Computed values

PBE0 predicts that an atomically thin sheet of Ti4N4Cl3Br (space group Fmm2) (1L nanosheet) (remark: doubtful) has an electron affinity of 5.21 eV.
PBEsol gives Na3Cl2Br (space group C2/m) a mean electronic dielectric constant ε∞ of 2.690 and an isotropically averaged refractive index n(λ → ∞) of 1.640.